Computed values

* GaInSc2O6 [P-3m1], (10-10) face, thickness t = 8.7 Å: GGA-PBEsol ionization energy 5.9 eV
* Zr2Si3Ge [C2], (100) face, thickness t = 9.0 Å: GGA-PBE surface energy 1.5 J/m2
* Al2PAs [R3m], As-site Ge, site fraction 1/7: GGA-PBEsol lattice constant a 3.929 Å, lattice constant c 19.49 Å, mean distance from the doped site to its 4 nearest neighbours 2.436 Å, change in volume per atom 0.280 %
* As2Sb2Se3Te3 [Cm]: r²SCAN+rVV10 calculated widest gap near the Fermi level 0.245 eV, calculated gap between filled and empty levels 0.245 eV
* tetragonal SnO, free-standing 2D crystal, 3L: PBE+D3 ionization energy 4.3 eV; vs measured: SnO (P4/nmm): ionisation energy 4.65 eV (film, p-type, measured in air, photoelectron spectroscopy in air)
* CoFeTaSc [P4mm]: DFT-LDA (remark: doubtful: it includes the strain energy of another functional's geometry) formation energy -0.3 eV/atom
* L10 PdPt, -0.5% biaxial strain in the (001) plane: GGA-PBEsol lattice constant a 2.738 Å, lattice constant c 3.917 Å
* layered hexagonal AlN, neutral N self-interstitial, calculated in a cell of 48 atoms: HSE calculated widest gap near the Fermi level 2.425 eV, calculated gap between filled and empty levels 1.980 eV, net spin moment of the cell 1 μB, largest spin moment on one atom 0.198 μB; vs measured: undoped AlN (wurtzite, P63mc): band gap 6.2 eV (298 K)
* AlTiO3 [R-3], Ti-site Sn, site fraction 1/8: GGA-PBE substitution energy 4.9 eV
* W4Mo [R-3m], (0001) surface, 4.5 Å film: MACE-MPA-0 (machine-learned potential) surface energy 3.7 J/m2
* pyrite FeS2, (001) face, thickness t = 5.3 Å: GGA-PBEsol (remark: doubtful) calculated band gap 0.4 eV
* 211 MAX phase AlV2C: PW91 density of states within about 0.4 eV of the Fermi level 0.551 states/eV per atom